DFT results

Y3NiIr2Al3 (P-62m)
functional: r2SCAN meta-GGA
ΔE$_{f}$: -0.84 eV/atom

Fr2SeBr4 (I4/mmm)
functional: r²SCAN+rVV10
energy separation between the two highest valence bands: 0.77 eV

Al1 As2 Cs2 Tl1 (Ibam, orthorhombic)
functional: r²SCAN+rVV10
Al–As nearest-neighbor distance: 2.54 Å
Tl–As nearest-neighbor distance: 3.25 Å
Cs–As nearest-neighbor distance: 3.61 Å

Rb3PaNp2Se6 (C2/m)
functional: r²SCAN+rVV10
Pa–Se nearest-neighbor distance: 2.92 Å
Np–Se nearest-neighbor distance: 2.96 Å
Rb–Se nearest-neighbor distance: 3.40 Å

Ac3 N6 V2 (I4/mmm, tetragonal)
functional: r2SCAN meta-GGA
mean Bader atomic volume of actinium: 21.4 Å3
mean Bader atomic volume of vanadium: 8.5 Å3
mean Bader atomic volume of nitrogen: 13.9 Å3

Zr6SiBi2 (P-62m)
functional: r2SCAN meta-GGA
imaginary part of the interband dielectric function at 3 eV: 13
imaginary part of the interband dielectric function at 5 eV: 8.5

La14 Mg1 Y1 (Amm2, orthorhombic)
functional: r2SCAN meta-GGA
shortest La–La distance: 3.35 Å
La–Mg nearest-neighbor distance: 3.47 Å
La–Y nearest-neighbor distance: 3.56 Å

Au3 Ga5 Sc2 (Cmc2$_{1}$, orthorhombic)
functional: r2SCAN meta-GGA
ω$_{p}$: 3.47 eV
RMS Fermi velocity: 5.70 ×10⁵ m/s
product of electrical resistivity ρ and carrier mean free path λ: 24.4 ×10⁻¹⁶ Ω m²
lowest plasma frequency ω$_{p}$: 2.26 eV
plasma frequency along the direction where it is highest: 4.82 eV
ρλ along the most favorable axis: 12.4 ×10⁻¹⁶ Ω m²

Ga2 Mn6 Sn4 Y1 (P6/mmm, hexagonal)
functional: r2SCAN meta-GGA
mean Bader atomic volume of yttrium: 16.0 Å3
mean Bader atomic volume of manganese: 14.4 Å3
mean Bader atomic volume of gallium: 20.0 Å3
mean Bader atomic volume of tin: 24.6 Å3

O12 P4 Th1 (P$\bar{1}$, triclinic)
functional: r2SCAN meta-GGA
energy separation between the two highest valence bands: 0.00 eV

Ba2Ca(BO3)2 (C2/m)
functional: r²SCAN shifted to the HSE06 gap
refractive index n for 589 nm light polarised at 17° to the c axis: 1.73
real part of the refractive index for E ∥ b at 589 nm: 1.80
principal refractive index at 589 nm (12° from a): 1.82

CsRbPdH2 (R3m)
functional: r²SCAN+rVV10
density-of-states mass of conduction electrons: 2.7 m_0
effective density of states for electrons at T = 300 K: 1.1e+20 per cm³
gap to the next-higher conduction band: 1.47 eV
hole mass: 3.9 m_0
effective hole mass for density of states calculations: 12 m_0
N$_{V}$ (300 K): 1e+21 per cm³